Calculations on orthorhombic AlB3N4 (space group #44) (at 4.5 GPa) with revPBE+D3 yield an average volume per atom of 9 Å3/atom.
With DFT (LDA), we obtain for 4H-Cu (remark: without LO-TO splitting) a highest optical phonon frequency at Γ of 275 cm^-1.
Calculations on Ga3AlN4 (space group P3m1) (-1.5% uniaxial strain along [0001]) with GFN1-xTB (tight binding) yield an average volume per atom of 13 Å3/atom.
Calculations on rhombohedral SnSi5C6 (space group #146) (+0.8% biaxial strain in the (0001) plane) with DFT (PBEsol) yield a me* of 0.39 m_0.
Calculations on trigonal TaSi5C6 (space group #156) with PET-OMat-S (machine-learned potential) yield an average volume per atom of 11 Å3/atom.
With PET-OMat-S (machine-learned potential), we obtain for tetragonal LaMn4Zn8 (space group #139) a GH of 42.59 GPa, a Young's modulus (Voigt–Reuss–Hill average) of 82.43 GPa, a C11 of 163.1 GPa, a C12 of -29.88 GPa, a C13 of -31.43 GPa and a C33 of 100.6 GPa.
Calculations on orthorhombic ZnSn5Se6 (space group #35) with rVV10 yield a near-Fermi-level density of states (DOS, window half-width ≈ 0.4 eV) of 0.212 states/eV per atom.
With MACE-MPA-0 (machine-learned potential), we obtain for orthorhombic Ba2TiPbO6 (space group #38) (+1.5% biaxial strain in the (001) plane, other dimensions held) an energy difference ΔE with respect to the unstrained lattice of 4.927 meV/atom and a mean biaxial stress (tension positive) of 3.287 GPa.